{"compound": "Mg₃Sn₃Se₅Te", "space_group": "#156", "method": "MACE-MPA-0 (machine-learned potential)", "volume [Å³/atom]": 33.3}
{"compound": "MnSi4", "space_group": "I4/mmm", "method": "PBEsol+DMFT", "maximum PM-phase persistent d-shell moment [μ_B]": 0.652, "maximum instantaneous local moment of a d shell [μ_B]": 1.886, "quasiparticle mass enhancement 1/Z": 1.661}
{"compound": "SnMgPb₃Te₅", "space_group": "#160", "method": "PET-OMat-S (machine-learned potential)", "formation energy [eV/atom]": -0.46}
{"compound": "Zn₃Cd₃SeTe₅", "space_group": "#156", "system": "external pressure of 1 GPa", "method": "r2SCAN", "computed E_gap [eV]": 0.77}
{"compound": "Rb4SnP2", "space_group": "R-3m", "method": "r2SCAN-L", "volume [Å³/atom]": 40.9}
{"compound": "Sm2ZnAl", "space_group": "P4/mmm", "system": "on the lattice of Sm2ZnIn", "method": "PBEsol", "avg. NN distance rNN [Å]": 3.222, "mean distance d_avg of the 14 nearest atoms from the Al site [Å]": 3.462}
{"compound": "NbIrCo", "space_group": "P63/mmc", "system": "at 4 GPa", "method": "PBEsol", "remark": "without LO-TO splitting", "highest optical phonon frequency at Γ [cm⁻¹]": 263}
{"compound": "ZnCd₃SeTe₃", "space_group": "#160", "system": "(101̄0)-plane biaxial strain: -0.75%", "method": "Stillinger-Weber (force field)", "remark": "without LO-TO splitting", "highest optical phonon frequency at Γ [cm⁻¹]": 289}
{"compound": "Si₂CSn", "space_group": "#42", "system": "(001)-plane biaxial strain: +1.2%", "method": "mBJ", "computed minimum direct energy gap [eV]": 0.428}
{"compound": "ScGaN2", "space_group": "Cm", "system": "+1% uniaxial strain along [010]", "method": "PBEsol", "volume [Å³/atom]": 12.4}
{"compound": "Ni₃IrY₂", "space_group": "#166", "method": "HSE06", "density of states within about 0.2 eV of the Fermi energy [states/eV per atom]": 0.661}
{"compound": "PbSrTeO₆", "space_group": "#149", "method": "PBEsol", "formation energy [eV/atom]": -1.56}
{"compound": "In₂ZnSiO₆", "space_group": "#146", "method": "HISS", "computed minimum direct energy gap [eV]": 4.855}
{"compound": "Mo₂TaTi", "space_group": "#47", "method": "HSE06", "density of states within about 0.2 eV of the Fermi energy [states/eV per atom]": 0.942, "mean Fermi velocity ⟨vF⟩ [10⁵ m/s]": 5.408, "G_VRH [GPa]": 57.62, "isotropic Young's modulus in the Voigt–Reuss–Hill (VRH) scheme [GPa]": 158.7, "Poisson's ratio (Voigt–Reuss–Hill average)": 0.377, "longitudinal sound velocity vl (polycrystalline) [km/s]": 5.196}
{"compound": "MgLu2N", "space_group": "P63/mmc", "system": "on the lattice of MgSc2N", "method": "HSEsol", "remark": "doubtful: the k-mesh, or the interpolation on it, may be too coarse", "density of states within about 0.2 eV of the Fermi energy [states/eV per atom]": 0.727}
{"compound": "AlGa₄Sb₃As₂", "space_group": "#44", "method": "AM05", "volume [Å³/atom]": 26.4}
{"compound": "Zr4CN", "space_group": "Cmmm", "system": "-1% biaxial strain in the (010) plane", "method": "HSEsol", "computed E_gap [eV]": 0.00}
{"compound": "Al₅Rh₃Ru₂", "space_group": "#123", "method": "r2SCAN", "density of states within about 0.2 eV of the Fermi energy [states/eV per atom]": 0.297}
{"compound": "IrMo", "space_group": "#123", "method": "PBEsol", "density of states within about 0.2 eV of the Fermi energy [states/eV per atom]": 0.520, "mean Fermi velocity ⟨vF⟩ [10⁵ m/s]": 7.300}
{"compound": "Ba₂SSe", "space_group": "#166", "method": "LDA", "computed minimum direct energy gap [eV]": 2.040}
{"compound": "InSrBa₂", "space_group": "#123", "method": "r2SCAN", "density of states within about 0.2 eV of the Fermi energy [states/eV per atom]": 0.841, "mean Fermi velocity ⟨vF⟩ [10⁵ m/s]": 3.054, "Drude plasma energy ħω_p averaged over directions [eV]": 2.566, "ωp (basal plane) [eV]": 2.790, "Drude plasma frequency for light polarized along c [eV]": 2.045, "direction-averaged resistivity scaling figure of merit (ρ0λ) [10⁻¹⁶ Ω m²]": 32.31}
{"compound": "HgCd₃S₂Te₂", "space_group": "#156", "method": "N12", "computed E_gap [eV]": 0.00}
{"compound": "TaMoC₂", "space_group": "#156", "method": "MACE-MPA-0 (machine-learned potential)", "lowest q = 0 optical phonon frequency ν_opt (minus sign if imaginary) [cm⁻¹]": 78.36}
{"compound": "NdPdGa6", "space_group": "P4/mmm", "method": "HSE06", "density of states within about 0.2 eV of the Fermi energy [states/eV per atom]": 0.502, "spin polarization P close to the Fermi level [%]": 48.57, "max. atomic spin moment ms [μ_B]": 3.499}